First-principles data

We ran r2SCAN+rVV10//rev-vdW-DF2 on Hf3P2 (space group Pnma) (remark: not checked against measurements) and found that its enthalpy of formation at 298 K from solid Hf and black phosphorus (harmonic approximation) is -1.285 eV/atom.

We ran r2SCAN+rVV10//rev-vdW-DF2 on C54 Al2Ru and found that its Δ_fH at T = 298 K within the harmonic approximation is -0.753 eV/atom.

When palladous bromide (space group C2/c) is calculated with r2SCAN+rVV10//rev-vdW-DF2 (remark: not checked against measurements; counts from a falsely ferromagnetic state of an element; has imaginary modes), the harmonic-phonon reaction enthalpy for formation from solid Pd and Br2 gas (298 K, 1 bar) is -0.574 eV/atom.

We ran rev-vdW-DF2 on dinickel silicide (space group Pnma) and found that its Δ_fH at T = 298 K within the harmonic approximation is -0.531 eV/atom.

We ran RPBE//rev-vdW-DF2 on Pt2Si3 (space group P6_3/mmc) (remark: has imaginary modes) and found that its Δ_fH at T = 298 K within the harmonic approximation is -0.501 eV/atom.

When WOF3 (space group P2_12_12_1) is calculated with rev-vdW-DF2 (remark: not checked against measurements; open d shells are described poorly without a U), the harmonic enthalpy of formation at 298 K from solid W, O2 gas at 1 bar and F2 gas at 1 bar is -2.509 eV/atom.

We ran rev-vdW-DF2 on RhH (space group Fm-3m) (remark: not checked against measurements) and found that its harmonic-phonon reaction enthalpy for formation from solid Rh and H2 gas (298 K, 1 bar) is 0.040 eV/atom.

We ran optB88-vdW//rev-vdW-DF2 on A15 AlMo3 (space group Pm-3n) and found that its Δ_fH at T = 298 K within the harmonic approximation is -0.230 eV/atom.

We ran RPBE//rev-vdW-DF2 on C36 Zn2Nb (space group P6_3/mmc) (remark: not checked against measurements) and found that its Δ_fH at T = 298 K within the harmonic approximation is -0.134 eV/atom.

We ran RPBE//rev-vdW-DF2 on triplatinum tetroxide (space group Pm-3n) (remark: not checked against measurements; open d shells are described poorly without a U) and found that its harmonic-phonon reaction enthalpy for formation from solid Pt and O2 gas (298 K, 1 bar) is -0.280 eV/atom.

We ran rev-vdW-DF2 on ζ-Zn13Co (remark: not checked against measurements) and found that its Δ_fH at T = 298 K within the harmonic approximation is -0.053 eV/atom.

We ran optB88-vdW//rev-vdW-DF2 on HfGa2-type Al2Ti and found that its Δ_fH at T = 298 K within the harmonic approximation is -0.438 eV/atom.

We ran rev-vdW-DF2 on TaO2 (space group I41/a) (remark: not checked against measurements) and found that its harmonic-phonon reaction enthalpy for formation from solid Ta and O2 gas (298 K, 1 bar) is -2.741 eV/atom.

When Ru5Si3 (space group Pbam) is calculated with r2SCAN+rVV10//rev-vdW-DF2, the Δ_fH at T = 298 K within the harmonic approximation is -0.464 eV/atom.

When Ti7P4 (space group C2/m) is calculated with r2SCAN+rVV10//rev-vdW-DF2 (remark: not checked against measurements), the enthalpy of formation at 298 K from solid Ti and black phosphorus (harmonic approximation) is -1.257 eV/atom.

We ran rev-vdW-DF2 on BiI3-type vanadium(III) iodide (remark: not checked against measurements; open d shells are described poorly without a U) and found that its harmonic-phonon reaction enthalpy for formation from solid V and I2 gas (298 K, 1 bar) is -0.772 eV/atom.

We ran optB88-vdW//rev-vdW-DF2 on rhombohedral boron subnitride B13N2 (remark: not checked against measurements; has imaginary modes; its phonons are doubtful) and found that its harmonic formation enthalpy at 298 K relative to α-B and gaseous N2 at 1 bar is -0.235 eV/atom.

When rutile nickelous fluoride (space group P4_2/mnm) is calculated with r2SCAN+rVV10//rev-vdW-DF2 (remark: not checked against measurements; open d shells are described poorly without a U), the harmonic-phonon reaction enthalpy for formation from solid Ni and F2 gas (298 K, 1 bar) is -2.299 eV/atom.

We ran r2SCAN+rVV10//rev-vdW-DF2 on NiF3 (space group R-3) (remark: not checked against measurements; open d shells are described poorly without a U) and found that its harmonic-phonon reaction enthalpy for formation from solid Ni and F2 gas (298 K, 1 bar) is -1.978 eV/atom.

When Al3Ir (space group P6_3/mmc) is calculated with r2SCAN+rVV10//rev-vdW-DF2, the Δ_fH at T = 298 K within the harmonic approximation is -0.718 eV/atom.

We ran r2SCAN+rVV10//rev-vdW-DF2 on niobium diphosphide (space group C2/m) (remark: not checked against measurements) and found that its enthalpy of formation at 298 K from solid Nb and black phosphorus (harmonic approximation) is -0.792 eV/atom.

When γ-vanadium dihydride (space group Fm-3m) is calculated with RPBE//rev-vdW-DF2 (remark: not checked against measurements), the harmonic-phonon reaction enthalpy for formation from solid V and H2 gas (298 K, 1 bar) is -0.073 eV/atom.

When tetragonal pentamolybdenum trisilicide (space group I4/mcm) is calculated with r2SCAN+rVV10//rev-vdW-DF2, the Δ_fH at T = 298 K within the harmonic approximation is -0.413 eV/atom.

When V3Al (space group Pm-3n) is calculated with r2SCAN+rVV10//rev-vdW-DF2 (remark: has imaginary modes), the Δ_fH at T = 298 K within the harmonic approximation is -0.166 eV/atom.

We ran r2SCAN+rVV10//rev-vdW-DF2 on beta-platinic oxide (remark: not checked against measurements) and found that its harmonic-phonon reaction enthalpy for formation from solid Pt and O2 gas (298 K, 1 bar) is -0.656 eV/atom.

When hafnium(III) bromide (space group P6_3/mcm) is calculated with r2SCAN+rVV10//rev-vdW-DF2 (remark: not checked against measurements; has imaginary modes; open d shells are described poorly without a U), the harmonic-phonon reaction enthalpy for formation from solid Hf and Br2 gas (298 K, 1 bar) is -1.701 eV/atom.

When B2 IrAl (space group Pm-3m) is calculated with RPBE//rev-vdW-DF2, the Δ_fH at T = 298 K within the harmonic approximation is -0.916 eV/atom.

When Ti6O (space group P-31c) is calculated with optB88-vdW//rev-vdW-DF2 (remark: not checked against measurements), the harmonic-phonon reaction enthalpy for formation from solid Ti and O2 gas (298 K, 1 bar) is -0.884 eV/atom.

We ran optB88-vdW//rev-vdW-DF2 on beta1-ZnNi (remark: not checked against measurements) and found that its Δ_fH at T = 298 K within the harmonic approximation is -0.255 eV/atom.

When Co2Al9 (space group P21/c) is calculated with optB88-vdW//rev-vdW-DF2, the Δ_fH at T = 298 K within the harmonic approximation is -0.349 eV/atom.

We ran r2SCAN+rVV10//rev-vdW-DF2 on AlSc2 (space group P6_3/mmc) (remark: counts from a magnetic state of an element, which rev-vdW-DF2 finds nonmagnetic) and found that its Δ_fH at T = 298 K within the harmonic approximation is -0.391 eV/atom.

When WC-type ruthenium monocarbide is calculated with optB88-vdW//rev-vdW-DF2 (remark: not checked against measurements; has imaginary modes), the Δ_fH at T = 298 K within the harmonic approximation is 0.583 eV/atom.